Simulation summary

Calculations on the (1 0 0) surface of Sn-Hg-Bi compound Sn2HgBi2 in #2 (13.2 Å slab) with r2SCAN yield a work function Φ of 4.22 eV.
Calculations on the (110) surface of MnCu2In in Fm-3m (8.6 Å film) with HSE06 yield a work function Φ of 4.31 eV.
With mBEEF, we obtain for the (1 1 0) surface of Ta-Au compound Ta3Au in #123 (7.1 Å slab) a work function Φ of 4.60 eV.
With r2SCAN, we obtain for the (1 0 0) surface of D022 WNi3 (3.5 Å slab) a work function Φ of 5.05 eV.
With PBEsol, we obtain for the (1 1 0) surface of In-Al compound InAl5 in #123 (10.4 Å slab) a work function Φ of 4.20 eV.
With WC, we obtain for the (1 0 0) surface of Ca-Ni-Ga compound CaNi2Ga2 in #129 (8.2 Å slab) a work function Φ of 3.68 eV.
Calculations on the (1 1 0) surface of calcium zinc phosphide (CaZnP) in #12 (14.9 Å slab) with HSE06 yield a work function Φ of 3.67 eV.
With HSE06, we obtain for the (1 1 0) surface of tantalum tungsten silicide (TaWSi4) in #123 (6.8 Å slab) a work function Φ of 4.27 eV.
With LDA, we obtain for the (11-20) surface of W-Mo-Ru compound WMo2Ru3 in #187 (4.1 Å slab) a work function Φ of 4.44 eV.
Calculations on a Bi_{Te} center in a sheet of TaWS3Te (1/6 substitution) with mBEEF (remark: doubtful) yield a work function Φ of 5.97 eV.
Calculations on a (010) surface slab of Hf3Pd2NiGaAl2 (t_film ≈ 12 Å, surface ∥ parent {10-10}_hex, Cu replacing the outermost Pd) with MGGAC yield a work function Φ of 4.14 eV.
Calculations on the (111) surface of AuGa2 in Fm-3m (10.5 Å film) with PBEsol yield a work function Φ of 4.33 eV.
With r2SCAN, we obtain for the (1 1 0) surface of B2 RhGa in #221 (8.5 Å slab) a work function Φ of 4.92 eV.
Calculations on the (1 1 0) surface of platinum silicide (PtSi2) in #58 (12.3 Å slab) with r2SCAN yield a work function Φ of 4.64 eV.
With LDA, we obtain for the (1 0 0) surface of Sc2Mn2CSi2 in #139 (9.4 Å slab) a work function Φ of 4.13 eV.
Calculations on the (11-20) surface of Pt2PdGe4 in R-3m (6.0 Å film) with PBEsol yield a work function Φ of 4.69 eV.
Calculations on the (110) surface of TiRhCuSn in F-43m (6.6 Å film) with HSE06 (remark: doubtful) yield a work function Φ of 4.48 eV.
Calculations on the (1 0 0) surface of Ag-In compound Ag7In3 in #12 (14.6 Å slab) with r2SCAN+D3(BJ)-ATM yield a work function Φ of 4.22 eV.
With r2SCAN+rVV10, we obtain for the (11-20) surface of Sr-Al compound SrAl in #166 (8.9 Å slab) a work function Φ of 3.22 eV.
With r2SCAN, we obtain for the (0 1 0) surface of Ti-Mo-Al compound TiMoAl2 in #44 (8.4 Å slab) a work function Φ of 4.33 eV.
Calculations on the (0 0 1) surface of Ti-Ga compound Ti2Ga in #63 (4.5 Å slab) with mBEEF yield a work function Φ of 4.45 eV.
With HSE06, we obtain for a (11-20) surface slab of barium yttrium zinc germanide (BaYZn2Ge2) (roughly 8 angstroms thick, using the ordered phase's crystallographic axes, outermost zinc atoms replaced by mercury) a work function Φ of 3.86 eV.
Calculations on a (100) surface slab of Mn-Pt-Zn compound Mn2Pt5Zn (around 8 Å thick, {110} surface in the parent cubic setting) with r2SCAN yield a work function Φ of 4.59 eV.
With r2SCAN, we obtain for the (1 0 0) surface of Ti-Rh compound TiRh2 in #65 (7.6 Å slab) a work function Φ of 4.48 eV.